Calculated properties

We ran HSE on the (Ti_Hf + La_Hf) complex in hafnium orthosilicate in I41/amd (net charge +1, spin quantum number 1, approx. C1 local symmetry) and found that its net spin on all the Hf atoms is -0.04 electrons, its net spin on all the La atoms is 0.01 electrons, its net spin on all the O atoms is 2.06 electrons, its net spin on all the Si atoms is -0.02 electrons and its net spin on all the Ti atoms is -0.01 electrons.
We ran r²SCAN on an extra Ni atom in amorphous Zn2SiO4 (charge +3, mean over cells' lowest sites) (remark: this method missed its lab check; a learned potential made the glass) and found that its distance from Ni to its nearest atom is 1.85 Å.
When the etch step (*Si)SiCl3 + Cl(g) → *Si• + SiCl4(g) (Cl• breaking the last Si-Si back bond; once the site has reacted with 2 Cl2) on Si0.5Ge0.5(100)-(2×1), with one Cl on each dimer atom (site where one silicon atom initially binds three chlorine atoms at 2.05, 2.06 and 2.06 Å and a second silicon at 2.46 Å, in-plane cell area 1.22 nm²) is calculated with r2SCAN+rVV10 (remark: includes the strain of a crowded layer; one random arrangement of the alloy), the zero-point correction to the activation barrier (from the adsorbed state) is -0.01 eV.
We ran optB88-vdW//rev-vdW-DF2 on SiClCH2CHCH2 on a NiSi(010) surface terminated by both Ni and Si atoms (indexed with b < a < c) (remark: the same calculation in rev-vdW-DF2 missed its lab check) and found that its formation energy (against CH4(g), SiH4(g), HCl(g) and H2(g)) is -0.18 eV.